Calculated properties

When the Zr3Cu4Si2/AlGaAs2(001) metal-semiconductor junction is calculated with r2SCAN with HSE06 band edges (remark: this method failed its lab check), the electron barrier is 0.78 eV and the hole barrier is 0.96 eV. We ran r2SCAN+rVV10 with HSE06 band edges on rhombohedral Ti5Al2C3(0001) on a tetragonal AgAlS2(110) substrate (remark: this method failed a lab check: a barrier's change between two metals on one substrate) and found that its electron barrier is 0.80 eV and its hole barrier is 2.39 eV. When P6/mmm SrPd5(10-10) on I-4 ZnAl2Se4(100) is calculated with r2SCAN+rVV10 with HSE06 band edges (remark: this method failed a lab check: a barrier's change between two metals on one substrate), the electron barrier is 1.76 eV and the hole barrier is 1.47 eV. We ran r2SCAN with hybrid band edges on the interface between amorphous Y0.6Al0.4O1.09N0.27 and GaN (remark: a learned potential made the glass; this method failed a lab check: barrier for electrons) and found that its electron barrier is 1.334 eV. When TiN(001) on ZrO2(110) (polar orthorhombic hafnia structure) is calculated with r2SCAN+rVV10 with HSE06 band edges, the electron barrier is 1.58 eV. In experiments on TiN on ZrO2, the Schottky barrier for electrons is 2 eV (film, in ZrO2/SrO/ZrO2 capacitor stack, approximate, internal photoemission). When tetragonal TaP(001) on a rhombohedral ZnSnF6(01-12) substrate is calculated with r2SCAN+rVV10 with HSE06 band edges (remark: this method failed a lab check: a barrier's change between two metals on one substrate), the electron barrier is 0.71 eV and the hole barrier is 5.61 eV. We ran r2SCAN with HSE06 band edges on the Hf2Cu/Si(110) metal-semiconductor junction (remark: this method failed its lab check) and found that its electron barrier is 0.32 eV and its hole barrier is 0.80 eV. We ran r2SCAN with HSE06 band edges on the VSi2/Si(100) metal-semiconductor junction, with segregated W (remark: this method failed its lab check) and found that its electron barrier is 0.72 eV and its hole barrier is 0.40 eV. We ran r2SCAN+rVV10 with HSE06 band edges on ML WSSe (Se side down) supported on IrTe2 (remark: this method failed a lab check: a barrier's change between two contacts, against spectra) and found that its electron barrier is 1.42 eV and its hole barrier is 0.51 eV. When fcc Cu(110) on a cubic FeSi(110) substrate is calculated with r2SCAN+rVV10 with HSE06 band edges (remark: this method failed a lab check: a barrier's change between two metals on one substrate), the electron barrier is 0.80 eV and the hole barrier is 0.66 eV. When hexagonal TiB2(10-11) on an orthorhombic Sb2Se3(100) substrate is calculated with r2SCAN+rVV10 with HSE06 band edges (remark: this method failed a lab check: a barrier's change between two metals on one substrate), the electron barrier is 0.47 eV and the hole barrier is 0.87 eV. When ML ZrS3 supported on ZrC(100) is calculated with r2SCAN+rVV10 with HSE06 band edges (remark: this method failed a lab check: a barrier's change between two contacts, against spectra), the electron barrier is 0.028 eV and the hole barrier is 1.996 eV. When the NiSb2/diamond(100) metal-semiconductor junction is calculated with r2SCAN with HSE06 band edges (remark: this method failed its lab check), the electron barrier is 4.42 eV and the hole barrier is 0.88 eV. We ran r2SCAN with HSE06 band edges on the WSi2/GaP(100) metal-semiconductor junction (remark: this method failed a lab check: a barrier's change between two contacts on one III–V crystal; this method failed a lab check: a barrier's change between two nitrides or other such compounds on Si or Ge) and found that its electron barrier is 1.24 eV and its hole barrier is 1.00 eV. When the La/AlGaN2(000-1) metal-semiconductor junction is calculated with r2SCAN with HSE06 band edges (remark: this method failed its lab check), the electron barrier is 1.69 eV and the hole barrier is 2.49 eV. We ran r2SCAN with HSE06 band edges on the RhO2/ZnSe(110) metal-semiconductor junction (remark: this method failed its lab check) and found that its electron barrier is 1.96 eV and its hole barrier is 0.33 eV.